First-principles data

At the r2SCAN level, Ga4InAs4Sb(010) [Cm] (4.1 Å thin film) shows an E_surf of 0.5 J/m². According to PBEsol+D3(BJ), BiInAg(110) [F-43m] (9.6 Å thin film) (remark: doubtful: it includes the strain energy of another functional's geometry) has an E_surf of 0.9 J/m². According to r2SCAN, GaCuOS(001) [P21/c] (8.8 Å thin film) has an E_surf of 0.7 J/m². At the HSE06 level, TiCs2ClBr5(100) [I4mm] (11.2 Å thin film) shows an E_surf of 0.1 J/m². According to r2SCAN+rVV10, Pd2Co3Fe(10-10) [P-3m1] (9.0 Å thin film) (remark: doubtful: it includes the strain energy of another functional's geometry) has an E_surf of 2.2 J/m². According to vdW-DF-C09, Zn2Pt2Ti(100) [C2/m] (9.2 Å thin film) (remark: doubtful: it includes the strain energy of another functional's geometry) has an E_surf of 2.4 J/m². According to r2SCAN, the (10-10) surface of CaMgSc2Zn4 [R-3m] (6.8 Å film) has an E_surf of 1.2 J/m². According to PBEsol, TiZrO4(100) [P-421m] (4.7 Å thin film) has an E_surf of 0.9 J/m². According to PBEsol, the (101) surface of Ba8Mg [I4/mmm] (9.0 Å film) has an E_surf of 0.4 J/m². According to r2SCAN, wolframite-type TaGaO4(010) [P2/c] (16.7 Å thin film) has an E_surf of 1.5 J/m². According to PBEsol, MoNb11(010) [Cmmm] (13.8 Å thin film) has an E_surf of 2.3 J/m². At the SevenNet-0 (machine-learned potential) level, ReBaF6(11-20) [R-3m] (7.5 Å thin film) shows an E_surf of 0.1 J/m².